DFT results

With r2SCAN+rVV10, we obtain for melt-quenched amorphous (SiO$_{2}$)$_{0.667}$(La$_{2}$O$_{3}$)$_{0.267}$(B$_{2}$O$_{3}$)$_{0.067}$ (remark: a learned potential made the glass) a harmonic specific heat at 500 K of 0.578 J/g·K and a harmonic specific heat at 600 K of 0.607 J/g·K.
With r2SCAN+rVV10, we obtain for amorphous Hf73Nb17La10 oxide (remark: a learned potential made the glass) a harmonic specific heat at 100 K of 0.129 J/g·K, a harmonic specific heat at 150 K of 0.190 J/g·K, a harmonic specific heat at 200 K of 0.238 J/g·K, a harmonic specific heat at 250 K of 0.273 J/g·K, a harmonic specific heat at 300 K of 0.299 J/g·K and a harmonic specific heat at 400 K of 0.333 J/g·K.
Calculations on melt-quenched amorphous Si$_{62}$B$_{18}$C$_{5}$H$_{15}$ (at.%, 2.402 g/cc) with r2SCAN+rVV10 (remark: a learned potential made the glass) yield a harmonic specific heat at 100 K of 0.296 J/g·K, a harmonic specific heat at 150 K of 0.475 J/g·K, a harmonic specific heat at 200 K of 0.622 J/g·K, a harmonic specific heat at 250 K of 0.735 J/g·K, a harmonic specific heat at 300 K of 0.821 J/g·K and a harmonic specific heat at 400 K of 0.938 J/g·K.
With r2SCAN+rVV10, we obtain for melt-quenched amorphous (Ga$_{2}$O$_{3}$)$_{0.66}$(In$_{2}$O$_{3}$)$_{0.34}$ (remark: a learned potential made the glass) a harmonic specific heat at 100 K of 0.186 J/g·K, a harmonic specific heat at 150 K of 0.274 J/g·K, a harmonic specific heat at 200 K of 0.343 J/g·K, a harmonic specific heat at 250 K of 0.395 J/g·K, a harmonic specific heat at 300 K of 0.433 J/g·K and a harmonic specific heat at 400 K of 0.482 J/g·K.
Calculations on amorphous Ge72La5Te23 oxide with r2SCAN+rVV10 (remark: a learned potential made the glass) yield a harmonic specific heat at 100 K of 0.203 J/g·K, a harmonic specific heat at 150 K of 0.289 J/g·K, a harmonic specific heat at 200 K of 0.356 J/g·K, a harmonic specific heat at 250 K of 0.408 J/g·K, a harmonic specific heat at 300 K of 0.448 J/g·K and a harmonic specific heat at 400 K of 0.504 J/g·K.
Calculations on melt-quenched amorphous Si$_{29}$C$_{42}$H$_{29}$ (at.%, 2.321 g/cc) with r2SCAN+rVV10 (remark: a learned potential made the glass) yield a harmonic specific heat at 100 K of 0.178 J/g·K, a harmonic specific heat at 150 K of 0.355 J/g·K, a harmonic specific heat at 200 K of 0.532 J/g·K, a harmonic specific heat at 250 K of 0.699 J/g·K, a harmonic specific heat at 300 K of 0.845 J/g·K and a harmonic specific heat at 400 K of 1.07 J/g·K.
Calculations on melt-quenched amorphous (SnO$_{2}$)$_{0.864}$(In$_{2}$O$_{3}$)$_{0.136}$ with r2SCAN+rVV10 (remark: a learned potential made the glass) yield a harmonic specific heat at 500 K of 0.435 J/g·K and a harmonic specific heat at 600 K of 0.449 J/g·K.
With r2SCAN+rVV10, we obtain for melt-quenched amorphous Si$_{0.87}$Sr$_{0.13}$O$_{0.462}$N$_{0.939}$ (remark: a learned potential made the glass) a harmonic specific heat at 100 K of 0.196 J/g·K, a harmonic specific heat at 150 K of 0.326 J/g·K, a harmonic specific heat at 200 K of 0.442 J/g·K, a harmonic specific heat at 250 K of 0.543 J/g·K, a harmonic specific heat at 300 K of 0.627 J/g·K and a harmonic specific heat at 400 K of 0.753 J/g·K.
Calculations on melt-quenched amorphous As$_{23}$Se$_{77}$ with r2SCAN+rVV10 (remark: a learned potential made the glass) yield a harmonic specific heat at 500 K of 0.314 J/g·K and a harmonic specific heat at 600 K of 0.316 J/g·K.
With r2SCAN+rVV10, we obtain for amorphous Si34Ge8Se58 (remark: a learned potential made the glass) a harmonic specific heat at 100 K of 0.229 J/g·K, a harmonic specific heat at 150 K of 0.287 J/g·K, a harmonic specific heat at 200 K of 0.324 J/g·K, a harmonic specific heat at 250 K of 0.348 J/g·K, a harmonic specific heat at 300 K of 0.363 J/g·K and a harmonic specific heat at 400 K of 0.381 J/g·K.
Calculations on melt-quenched amorphous (Nb$_{2}$O$_{5}$)$_{0.239}$(Al$_{2}$O$_{3}$)$_{0.21}$(TiO$_{2}$)$_{0.29}$(GeO$_{2}$)$_{0.261}$ with r2SCAN+rVV10 (remark: a learned potential made the glass) yield a harmonic specific heat at 500 K of 0.694 J/g·K and a harmonic specific heat at 600 K of 0.724 J/g·K.
Calculations on amorphous In86Zn14 oxide with r2SCAN+rVV10 (remark: a learned potential made the glass) yield a harmonic specific heat at 500 K of 0.425 J/g·K and a harmonic specific heat at 600 K of 0.436 J/g·K.
Calculations on amorphous Zn62In20Ga13Sn5 oxide with r2SCAN+rVV10 (remark: a learned potential made the glass) yield a harmonic specific heat at 500 K of 0.514 J/g·K and a harmonic specific heat at 600 K of 0.528 J/g·K.
Calculations on melt-quenched amorphous Si$_{39}$Te$_{61}$ with r2SCAN+rVV10 (remark: a learned potential made the glass) yield a harmonic specific heat at 100 K of 0.176 J/g·K, a harmonic specific heat at 150 K of 0.212 J/g·K, a harmonic specific heat at 200 K of 0.234 J/g·K, a harmonic specific heat at 250 K of 0.248 J/g·K, a harmonic specific heat at 300 K of 0.256 J/g·K and a harmonic specific heat at 400 K of 0.266 J/g·K.
Calculations on amorphous Hf48Al40Zr12 oxide with r2SCAN+rVV10 (remark: a learned potential made the glass) yield a harmonic specific heat at 500 K of 0.446 J/g·K and a harmonic specific heat at 600 K of 0.464 J/g·K.
With r2SCAN+rVV10, we obtain for melt-quenched amorphous Si$_{24}$C$_{48}$N$_{11}$H$_{17}$ (at.%, 2.018 g/cc) (remark: a learned potential made the glass) a harmonic specific heat at 100 K of 0.216 J/g·K, a harmonic specific heat at 150 K of 0.390 J/g·K, a harmonic specific heat at 200 K of 0.557 J/g·K, a harmonic specific heat at 250 K of 0.707 J/g·K, a harmonic specific heat at 300 K of 0.838 J/g·K and a harmonic specific heat at 400 K of 1.05 J/g·K.
With DFT-r2SCAN, we obtain for a-Fe$_{67}$B$_{26}$P$_{7}$ (remark: a learned potential made the glass) a harmonic specific heat at 100 K of 0.230 J/g·K, a harmonic specific heat at 150 K of 0.339 J/g·K, a harmonic specific heat at 200 K of 0.409 J/g·K, a harmonic specific heat at 250 K of 0.456 J/g·K, a harmonic specific heat at 300 K of 0.487 J/g·K and a harmonic specific heat at 400 K of 0.525 J/g·K.
With r2SCAN+rVV10, we obtain for amorphous Ge25Sb20Se55 (remark: a learned potential made the glass) a harmonic specific heat at 100 K of 0.210 J/g·K, a harmonic specific heat at 150 K of 0.246 J/g·K, a harmonic specific heat at 200 K of 0.263 J/g·K, a harmonic specific heat at 250 K of 0.272 J/g·K, a harmonic specific heat at 300 K of 0.277 J/g·K and a harmonic specific heat at 400 K of 0.283 J/g·K.
Calculations on a-Fe$_{71}$Hf$_{14}$Co$_{9}$Si$_{6}$ with DFT-r2SCAN (remark: a learned potential made the glass) yield a harmonic specific heat at 100 K of 0.196 J/g·K, a harmonic specific heat at 150 K of 0.259 J/g·K, a harmonic specific heat at 200 K of 0.291 J/g·K, a harmonic specific heat at 250 K of 0.309 J/g·K, a harmonic specific heat at 300 K of 0.319 J/g·K and a harmonic specific heat at 400 K of 0.331 J/g·K.
With DFT-r2SCAN, we obtain for melt-quenched amorphous Zr$_{50}$Al$_{19}$N$_{31}$ (remark: a learned potential made the glass) a harmonic specific heat at 100 K of 0.190 J/g·K, a harmonic specific heat at 150 K of 0.272 J/g·K, a harmonic specific heat at 200 K of 0.325 J/g·K, a harmonic specific heat at 250 K of 0.360 J/g·K, a harmonic specific heat at 300 K of 0.383 J/g·K and a harmonic specific heat at 400 K of 0.410 J/g·K.
Calculations on a-Fe$_{50}$Ni$_{33}$P$_{17}$ with DFT-r2SCAN (remark: a learned potential made the glass) yield a harmonic specific heat at 500 K of 0.458 J/g·K and a harmonic specific heat at 600 K of 0.463 J/g·K.
Calculations on amorphous Ni50Zr50 with DFT-r2SCAN (remark: a learned potential made the glass) yield a harmonic specific heat at 100 K of 0.225 J/g·K, a harmonic specific heat at 150 K of 0.275 J/g·K, a harmonic specific heat at 200 K of 0.298 J/g·K, a harmonic specific heat at 250 K of 0.310 J/g·K, a harmonic specific heat at 300 K of 0.317 J/g·K and a harmonic specific heat at 400 K of 0.323 J/g·K.
Calculations on melt-quenched amorphous (Al$_{2}$O$_{3}$)$_{0.569}$(La$_{2}$O$_{3}$)$_{0.266}$(SiO$_{2}$)$_{0.165}$ with r2SCAN+rVV10 (remark: a learned potential made the glass) yield a harmonic specific heat at 500 K of 0.642 J/g·K and a harmonic specific heat at 600 K of 0.672 J/g·K.
With r2SCAN+rVV10, we obtain for amorphous Ge44Se28Te28 (remark: a learned potential made the glass) a harmonic specific heat at 100 K of 0.207 J/g·K, a harmonic specific heat at 150 K of 0.240 J/g·K, a harmonic specific heat at 200 K of 0.255 J/g·K, a harmonic specific heat at 250 K of 0.262 J/g·K, a harmonic specific heat at 300 K of 0.267 J/g·K and a harmonic specific heat at 400 K of 0.272 J/g·K.
Calculations on amorphous Hf79Mg16La5 oxide with r2SCAN+rVV10 (remark: a learned potential made the glass) yield a harmonic specific heat at 100 K of 0.124 J/g·K, a harmonic specific heat at 150 K of 0.186 J/g·K, a harmonic specific heat at 200 K of 0.234 J/g·K, a harmonic specific heat at 250 K of 0.270 J/g·K, a harmonic specific heat at 300 K of 0.296 J/g·K and a harmonic specific heat at 400 K of 0.329 J/g·K.
Calculations on melt-quenched amorphous (HfO$_{2}$)$_{0.742}$(Y$_{2}$O$_{3}$)$_{0.195}$(Ta$_{2}$O$_{5}$)$_{0.063}$ with r2SCAN+rVV10 (remark: a learned potential made the glass) yield a harmonic specific heat at 100 K of 0.131 J/g·K, a harmonic specific heat at 150 K of 0.194 J/g·K, a harmonic specific heat at 200 K of 0.243 J/g·K, a harmonic specific heat at 250 K of 0.280 J/g·K, a harmonic specific heat at 300 K of 0.306 J/g·K and a harmonic specific heat at 400 K of 0.339 J/g·K.
Calculations on a-Fe$_{68}$B$_{13}$P$_{19}$ with DFT-r2SCAN (remark: a learned potential made the glass) yield a harmonic specific heat at 100 K of 0.244 J/g·K, a harmonic specific heat at 150 K of 0.348 J/g·K, a harmonic specific heat at 200 K of 0.411 J/g·K, a harmonic specific heat at 250 K of 0.450 J/g·K, a harmonic specific heat at 300 K of 0.475 J/g·K and a harmonic specific heat at 400 K of 0.505 J/g·K.
With r2SCAN+rVV10, we obtain for melt-quenched amorphous (In$_{2}$O$_{3}$)$_{0.645}$(Ga$_{2}$O$_{3}$)$_{0.173}$(SiO$_{2}$)$_{0.182}$ (remark: a learned potential made the glass) a harmonic specific heat at 500 K of 0.465 J/g·K and a harmonic specific heat at 600 K of 0.480 J/g·K.
Calculations on melt-quenched amorphous (B$_{2}$O$_{3}$)$_{0.521}$(P$_{2}$O$_{5}$)$_{0.188}$(CaO)$_{0.291}$ with r2SCAN+rVV10 (remark: a learned potential made the glass) yield a harmonic specific heat at 100 K of 0.306 J/g·K, a harmonic specific heat at 150 K of 0.456 J/g·K, a harmonic specific heat at 200 K of 0.585 J/g·K, a harmonic specific heat at 250 K of 0.697 J/g·K, a harmonic specific heat at 300 K of 0.794 J/g·K and a harmonic specific heat at 400 K of 0.947 J/g·K.
Calculations on melt-quenched amorphous In$_{18}$As$_{20}$Se$_{62}$ with r2SCAN+rVV10 (remark: a learned potential made the glass) yield a harmonic specific heat at 500 K of 0.290 J/g·K and a harmonic specific heat at 600 K of 0.291 J/g·K.
With r2SCAN+rVV10, we obtain for melt-quenched amorphous Ge$_{10}$Te$_{90}$ (at.%) (remark: a learned potential made the glass) a harmonic specific heat at 500 K of 0.203 J/g·K and a harmonic specific heat at 600 K of 0.203 J/g·K.
Calculations on melt-quenched amorphous Si$_{64}$C$_{26}$O$_{10}$ (2.358 g/cc) with r2SCAN+rVV10 (remark: a learned potential made the glass) yield a harmonic specific heat at 100 K of 0.244 J/g·K, a harmonic specific heat at 150 K of 0.418 J/g·K, a harmonic specific heat at 200 K of 0.560 J/g·K, a harmonic specific heat at 250 K of 0.669 J/g·K, a harmonic specific heat at 300 K of 0.754 J/g·K and a harmonic specific heat at 400 K of 0.868 J/g·K.